Computed values

crystal; case; theory; remark; initial-state O 1s binding-energy shift (relative to its element's mean in the defect-free film) [eV]; initial-state O 1s binding-energy shift (relative to the same atom without the defect) [eV]
a-InGaZnO4 at a low density of 4.75 g/cm³; "O atom (bonded to 1 In and 2 Ga; 3.46 Å from the defect) at interstitial H (charge +1; as a hydroxyl; nearest metals Zn at 2.4 Å, In at 2.5 Å, Zn at 2.8 Å, Zn at 2.9 Å and Ga at 3.2 Å)"; r²SCAN; "not checked against measurements; a learned potential made the glass; includes a lasting rearrangement of the glass; without the cell's charged background, about 0.2 eV higher per unit of positive charge; with the core hole its sign may differ"; -0.02; -0.19